| crystal | space group | case | functional | remark | result |
|---|---|---|---|---|---|
| Mg3In | P6_3/mmc | Pb substitutional on In (Pb_In), 1 in 12 | r2SCAN | - | electronic DOS in a window of about ±0.4 eV centered on the Fermi energy 0.407 states/eV per atom |
| Pd5AuAl6 | P2/m | neutral Au antisite on the Pd site (Au_Pd) (site 2 of 3), 24-atom cell | LDA | - | electronic DOS in a window of about ±0.4 eV centered on the Fermi energy 0.250 states/eV per atom |
| Nb3Mn5Co3Al | P3m1 | neutral Nb monovacancy (V_Nb) (next to 3 Al, 6 Co, 6 Mn and 1 Nb), 36-atom cell | PBEsol | - | electronic DOS in a window of about ±0.4 eV centered on the Fermi energy 1.201 states/eV per atom; spin polarization P close to the Fermi level -1.88 %; total spin moment per cell 3.569 μB; maximum local spin moment 0.918 μB |
| FeCoSi | Pnma | Ir substitutional on Co (Ir_Co), 25% Ir | MVS | - | electronic DOS in a window of about ±0.4 eV centered on the Fermi energy 0.749 states/eV per atom; spin polarization P close to the Fermi level -57.53 %; total spin moment per cell 11.91 μB; maximum local spin moment 2.702 μB |
| WRu5Si4 | P4/mmm | - | WC | doubtful | electronic DOS in a window of about ±0.4 eV centered on the Fermi energy 0.296 states/eV per atom |
| beta1-Cu3Al | Fm-3m | Rh substituting for Cu (next to 8 Cu), 1 in 24 | TM | - | electronic DOS in a window of about ±0.4 eV centered on the Fermi energy 0.272 states/eV per atom |
| D022 Pd3In | - | Ca substitutional on Pd (Ca_Pd) (site 2 of 2), 1 in 24 | TM | - | electronic DOS in a window of about ±0.4 eV centered on the Fermi energy 0.447 states/eV per atom |
| Ta2Mo2CN3 | P3m1 | neutral Ta antisite on the Mo site (Ta_Mo) (next to 3 C and 3 N), 32-atom cell | r2SCAN | doubtful: the cells may differ in a second way, such as a distortion that only some of them made, so their differences needn't come from the stated change | electronic DOS in a window of about ±0.4 eV centered on the Fermi energy 0.300 states/eV per atom |